First-principles data

When CoPd5 in P-62m ((10-10) in-plane biaxial strain of +2.25%) is calculated with PET-OMat-S (machine-learned potential), the lowest optical-branch frequency at the BZ center (negative for an imaginary mode) is 79.27 cm⁻¹.

We ran r²SCANh on InGeSbSe4 in R3m (sheared by +4.5% between the [11-20] and [0001] axes) and found that its theoretical minimum direct energy gap is 0.366 eV.

When ordered Sr1.75Ca0.25N in R3m is calculated with r²SCAN+SOC, the ΔE_f is -0.71 eV atom⁻¹.

When Rh3PtGa2 in P-3m1 is calculated with DFT (LDA), the electronic DOS in a window of about ±0.2 eV centered on the Fermi energy is 0.567 states/eV per atom.

We ran rVV10 on HfSeH2 in R-3m and found that its C13 is 14.31 GPa, its C33 is 62.30 GPa, its C44 is 12.84 GPa and its polycrystalline Poisson's ratio ν (Hill average) is 0.267.

We ran rev-vdW-DF2 on ordered Ta0.25Nb0.75As0.25Sb0.75 in Pmm2 (remark: doubtful: it includes the strain energy of another functional's geometry) and found that its ΔE_f is -0.11 eV atom⁻¹.

When SbGaSO6 in P312 is calculated with mTASK, the electron band mass is 0.59 m0.

We ran HISS on ordered Ga0.8Al0.2N in I-4 (remark: without LO-TO splitting) and found that its ω_max(Γ) is 743 cm⁻¹.

When ordered Ge0.75Si0.25 in Pmma is calculated with DFT-r2SCAN, the lattice parameter along the a axis is 3.970 Å, the b-axis length is 3.970 Å, the unit cell dimension c is 11.19 Å, the crystal density is 4.633 g/cm^3, the average distance from each atom to its closest neighbor is 2.418 Å and the smallest first-neighbour distance of silicon is 2.409 Å.

When NaC2O2 in C2/m is calculated with DFT-PBEsol, the mean atomic volume is 12.9 Å^3/atom.

When ordered Sc0.2In0.6Ga0.2N in R3m ((0001) in-plane biaxial strain of -0.75%) is calculated with DFT-HSE06, the theoretical bandgap is 1.46 eV.

When half-Heusler HfPtGe (pressure: 10 GPa) is calculated with SCAN, the mean atomic volume is 17.8 Å^3/atom.